{"compound": "KGeO6I", "space_group": "P312, trigonal", "method": "r2SCAN+D3(BJ)", "remark": "doubtful", "m_h* (harmonic average over directions) [m0]": 4.789}
{"compound": "InCdBiBr5Cl", "space_group": "P1, triclinic", "method": "r2SCAN+SOC", "m_h* (harmonic average over directions) [m0]": 0.703, "E_mix (ref. InCdBiCl6 and InCdBiBr6, both P312) [meV per atom]": 0.024}
{"compound": "Pb4GeS3Se2", "space_group": "I4mm", "method": "GGA-PBEsol", "remark": "doubtful: the gap is so narrow that the bands may be inverted", "m_h* (harmonic average over directions) [m0]": 0.221}
{"compound": "lutetium zirconium oxide Lu2ZrO5", "space_group": "C2/c, monoclinic", "method": "GGA-PBEsol", "remark": "doubtful", "m_h* (harmonic average over directions) [m0]": 2.106}
{"compound": "Cs3Br2I", "space_group": "P-3m1, trigonal", "method": "TASK", "remark": "doubtful", "m_h* (harmonic average over directions) [m0]": 4.025}
{"compound": "LiCd2InTeSe3", "space_group": "Cm, monoclinic", "method": "GGA-PBEsol", "m_h* (harmonic average over directions) [m0]": 0.276, "G_Hill [GPa]": 13.72, "E_VRH [GPa]": 36.77, "highest Gamma-point phonon wavenumber of the calculated cell [cm^-1]": 337.7, "E_mix (ref. LiCd2InTe4 and LiCd2InSe4, both I-42m) [meV per atom]": 5.882, "VRH Poisson's ratio": 0.340}
{"compound": "ordered NaSe0.75S0.25", "space_group": "P3m1, trigonal", "method": "GGA-PBEsol", "remark": "doubtful", "m_h* (harmonic average over directions) [m0]": 0.552}
{"compound": "Au2ZnSiS4", "space_group": "I-42m, tetragonal", "method": "r²SCAN", "remark": "doubtful", "m_h* (harmonic average over directions) [m0]": 0.342}
{"compound": "ordered LiGaS0.5Te1.5", "space_group": "C2, monoclinic", "method": "GGA-PBEsol", "m_h* (harmonic average over directions) [m0]": 0.367, "G_Hill [GPa]": 14.79, "E_VRH [GPa]": 38.58, "VRH Poisson's ratio": 0.304, "polycrystalline P-wave velocity [km/s]": 3.442}
{"compound": "Hf2SiGeO8", "space_group": "C222", "method": "r2SCAN+D3(BJ)", "remark": "doubtful", "m_h* (harmonic average over directions) [m0]": 4.913}
{"compound": "rubidium silver zinc selenide RbAgZnSe2", "space_group": "Cmme, orthorhombic", "method": "r²SCAN", "m_h* (harmonic average over directions) [m0]": 0.604}
{"compound": "Rb2HgSe2", "space_group": "I4/mmm", "method": "DFT-LDA", "m_h* (harmonic average over directions) [m0]": 0.972}